Calculated properties

Calculations on CoPS [Pca21] with hybrid DFT (HSE06) yield an optical absorption threshold at 10 per micron of 2.784 eV, a reflectance at 589 nm of 34.79 %, a 589 nm refractive index of 3.876, a 193 nm refractive index of 2.375 and an optical constant k at λ = 193 nm of 2.366.

With DFT (PBEsol), we obtain for BaTi2SnO6 [P4/mmm] an optical absorption threshold at 10 per micron of 2.544 eV, a reflectance at 589 nm of 28.00 %, a 589 nm refractive index of 3.244, an optical constant k at λ = 589 nm of 0.098, a 193 nm refractive index of 1.766 and an optical constant k at λ = 193 nm of 1.556.

Calculations on Ag2HgSiS4 [Pmn21] (biaxially strained by -4.5% in the (001) plane, cell otherwise fixed) with DFT (PBEsol) yield an optical absorption threshold at 10 per micron of 2.320 eV, a reflectance at 589 nm of 28.60 %, a 589 nm refractive index of 3.255, an optical constant k at λ = 589 nm of 0.362, a 193 nm refractive index of 2.089 and an optical constant k at λ = 193 nm of 1.888.

Calculations on TlAu2PO4 [I-42m] with MVS yield an optical absorption threshold at 10 per micron of 2.447 eV, a reflectance at 589 nm of 20.80 %, a 589 nm refractive index of 2.673, an optical constant k at λ = 589 nm of 0.086, a 193 nm refractive index of 2.253 and an optical constant k at λ = 193 nm of 1.050.

Calculations on SrHfPb2O6 [F-43m] (lattice parameters set to CaHfPb2O6 values) with DFT (r2SCAN) yield an optical absorption threshold at 10 per micron of 4.050 eV, a reflectance at 589 nm of 16.47 %, a 589 nm refractive index of 2.366, an optical constant k at λ = 589 nm of 0.000, a 193 nm refractive index of 1.852 and an optical constant k at λ = 193 nm of 1.012.

Calculations on YLuH2O2S2 [Pm] (+1.2% biaxial strain in the (001) plane) with DFT (r2SCAN) yield an optical absorption threshold at 10 per micron of 4.030 eV, a reflectance at 589 nm of 15.40 %, a 589 nm refractive index of 2.292, an optical constant k at λ = 589 nm of 0.000, a 193 nm refractive index of 2.229 and an optical constant k at λ = 193 nm of 1.285.

With QSGW, we obtain for Y2Se3 [P-3m1] (+2.25% shear deformation between [1-100] and [0001]) an optical absorption threshold at 10 per micron of 3.021 eV, a reflectance at 589 nm of 25.77 %, a 589 nm refractive index of 3.062, an optical constant k at λ = 589 nm of 0.000, a 193 nm refractive index of 2.226 and an optical constant k at λ = 193 nm of 2.140.

Calculations on zincblende SiSn with DFT (PBEsol) yield an optical absorption threshold at 10 per micron of 1.467 eV, a reflectance at 589 nm of 45.90 %, a 589 nm refractive index of 4.495, an optical constant k at λ = 589 nm of 1.743, a 193 nm refractive index of 0.618 and an optical constant k at λ = 193 nm of 2.185.